Simulation summary

- wurtzite gallium mononitride, Mg–vacancy complex (MgGa–VGa), net spin moment: 3 μB for charge -1, 2 μB for charge -2: HSE (remark: the spin is unsure; the pair isn't bound at some charges; from an extrapolated curve; such barriers missed their lab check, and real ones can be far lower) classical barrier for electron capture at charge state -1 (configuration-coordinate diagram) 0.56 eV
- alpha-aluminum(III) oxide, C–H complex (C_O–Hᵢ), net spin moment: 1 μB for charge -2, 0 μB for charge -3: HISS (remark: one charge is never the lowest (negative U); the pair isn't bound at some charges; the carrier changes its orbital on the way; such barriers missed their lab check, and real ones can be far lower) classical barrier for electron capture at charge state -2 (configuration-coordinate diagram) 0.07 eV, ΔE_b for e⁻ capture (Marcus), initial charge state -2 0.08 eV, nonradiative hole capture barrier in the Marcus approximation, charge state -3 before capture 1.25 eV
- low quartz (silicon(IV) oxide), F–vacancy complex (FO–VO), total magnetic moment 1 μB for q = +2 and 0 μB for q = +1, metastable configuration at q = +1: DD-r2SCAN (remark: one charge is never the lowest (negative U); the pair isn't bound at some charges; such barriers missed their lab check, and real ones can be far lower) ΔE_b for hole capture, q = +1 (classical, from potential energy curves along the configuration coordinate) 1.88 eV, nonradiative hole capture barrier in the Marcus approximation, charge state +1 before capture 0.76 eV
- cubic diamond (carbon), vacancy–vacancy complex (VC–VC), net spin moment: 0 μB for charge +2, 1 μB for charge +1: DD-r2SCAN (remark: such barriers missed their lab check, and real ones can be far lower) ΔE_b for hole capture, q = +1 (classical, from potential energy curves along the configuration coordinate) 0.01 eV, nonradiative hole capture barrier in the Marcus approximation, charge state +1 before capture 0.01 eV